crystal & case & theory & remark & reactive adsorption energy from the gas (negative if exothermic) [eV] \\
\hline
ClF3 adsorbed on Si(100)-(2×1), with one F on each dimer atom & coverage 0.85 per nm², reacted: split into Cl (on Si) and 3 × F (on Si), 3 Cl-F bonds opened & r2SCAN+rVV10 & not checked against measurements; other products may be lower & -11.68 \\